Calculated properties

| Compound | Symmetry | Method | Unit-cell edge length a [Å] | Unit-cell parameter b [Å] | Lattice parameter c [Å] |
|---|---|---|---|---|---|
| Nb6AsP5 | C2 | PBE | 4.765 | 11.48 | 7.520 |